crystal, space group, system, functional, result
Sb2SnTe, R3m, -, r2SCAN, "volume-normalized absorption cross-section of a small spherical particle in water, averaged over λ = 400–700 nm 8.2 μm² per μm³"
NaO2Ru, C2/m, -, r2SCAN, "volume-normalized absorption cross-section of a small spherical particle in water, averaged over λ = 400–700 nm 5.3 μm² per μm³"
C2TaV, R-3m, "wavelength: 633, thickness: 10", PBEsol, "volume-normalized absorption cross-section of a small spherical particle in water, averaged over λ = 400–700 nm 13.2 μm² per μm³; volume-normalized absorption cross-section of a small spherical particle in water, averaged over λ = 700–1350 nm 6.5 μm² per μm³; mean imaginary relative permittivity ε″ due to interband transitions in the 800–2500 nm range 37.7"
MoTe2, Pmn21, -, r2SCAN+rVV10, "volume-normalized absorption cross-section of a small spherical particle in water, averaged over λ = 400–700 nm 6.8 μm² per μm³"
Li21Nb3Rh2Te4, P4/nmm, "wavelength: 633, thickness: 10", r2SCAN, "volume-normalized absorption cross-section of a small spherical particle in water, averaged over λ = 400–700 nm 39.0 μm² per μm³; volume-normalized absorption cross-section of a small spherical particle in water, averaged over λ = 700–1350 nm 11.7 μm² per μm³; mean imaginary relative permittivity ε″ due to interband transitions in the 800–2500 nm range 20.9"
ScSn3, Cmcm, "wavelength: 633, thickness: 10", PBEsol, "volume-normalized absorption cross-section of a small spherical particle in water, averaged over λ = 400–700 nm 11.9 μm² per μm³; volume-normalized absorption cross-section of a small spherical particle in water, averaged over λ = 700–1350 nm 2.9 μm² per μm³; mean imaginary relative permittivity ε″ due to interband transitions in the 800–2500 nm range 62.7"
Al2BaPt2, P4/nmm, "wavelength: 633, thickness: 10", PBEsol, "volume-normalized absorption cross-section of a small spherical particle in water, averaged over λ = 400–700 nm 27.9 μm² per μm³; volume-normalized absorption cross-section of a small spherical particle in water, averaged over λ = 700–1350 nm 4.8 μm² per μm³; mean imaginary relative permittivity ε″ due to interband transitions in the 800–2500 nm range 37.5"